{"formula": "In3LaRh2", "sg": "P6/mmm, hexagonal", "xc": "HSE06", "DOS within ~0.4 eV of EF [states/eV per atom]": 0.580}